## PbTiO$_3$–AgTaO$_3$ heterointerface, strained to SrTiO$_3$ (001)
a dielectric-dependent hybrid+SOC results
remark: this method failed a lab check: barrier for electrons
electron barrier from the first layer into the second: 0.308 eV